Simulation summary

Cs3Ca2At2Cl5 (I4/mmm, #139)
functional: r²SCAN+rVV10
first-neighbor distance r(Ca–Cl): 2.69 angstrom
first-neighbor distance r(Ca–At): 3.21 angstrom
first-neighbor distance r(Cs–Cl): 3.67 angstrom